DFT results

When Fe2Ni9Ge (P4/mmm) is calculated with r2SCAN, the shear sound speed (polycrystalline) is 3.399 km s⁻¹ and the θD from elastic constants is 508.6 K. We ran PET-MAD-S 1.6 (machine-learned potential) on RbAg2TlSe2 (C2/m) and found that its shear sound speed (polycrystalline) is 1.532 km s⁻¹ and its θD from elastic constants is 167.5 K. We ran PBEsol on RbHg2ScTe4 (I222) and found that its shear sound speed (polycrystalline) is 1.000 km s⁻¹ and its θD from elastic constants is 100.0 K. When ZrCrAs (Pnma) (with the lattice vectors of ZrCrP) is calculated with r2SCAN, the shear sound speed (polycrystalline) is 3.724 km s⁻¹ and the θD from elastic constants is 495.6 K. We ran PET-OMAD-S (machine-learned potential) on Ag2ZnGeSe3Te (Ama2) and found that its shear sound speed (polycrystalline) is 1.534 km s⁻¹ and its θD from elastic constants is 174.8 K. We ran MACE-MPA-0 (machine-learned potential) on NiSi2P3 (Cm) (Cm order) and found that its shear sound speed (polycrystalline) is 3.180 km s⁻¹ and its θD from elastic constants is 411.8 K. We ran PBEsol on SrMnSb (P4/nmm) (at 4.5 GPa) and found that its shear sound speed (polycrystalline) is 2.035 km s⁻¹ and its θD from elastic constants is 236.7 K. We ran PBEsol on InAl2Sb3 (Imm2) and found that its shear sound speed (polycrystalline) is 2.332 km s⁻¹ and its θD from elastic constants is 246.3 K.